First-principles data

Formula; Space group; Case; Theory; Surface formation energy [J/m^2]
Pd4Cu3Si; I4/mmm; (100) facet; r2SCAN meta-GGA; 1.44
LiZn2GaS4; I-42m; (110) surface; r2SCAN meta-GGA; 0.57
Cu16Cd7Sn8WTe16S16; Cm; (110) surface; r²SCAN+rVV10; 0.48
LuRh3B; Pm-3m; (100) facet; GGA-PBEsol; 2.38
Zr2Pd3Cd; P4mm; (001) facet; r2SCAN meta-GGA; 1.49
melilite-type Ca2MgGe2O7; -; (102) facet; r2SCAN meta-GGA; 0.97
Hf3Pd4As4; Pm; (20-1) facet; r2SCAN meta-GGA; 1.33
VCrGeC; P-3m1; (10-12) surface, no spin; GGA-PBEsol; 2.04
X2-Y2SiO5; -; (20-1) facet; r2SCAN meta-GGA; 1.10
LiCa2Pd3; R-3m; (11-23) facet; r2SCAN meta-GGA; 0.98
CaRhGe3; I4mm; (112) facet; r2SCAN meta-GGA; 0.96
Ca2CdAs2; Cmc21; (010) facet; r2SCAN meta-GGA; 0.82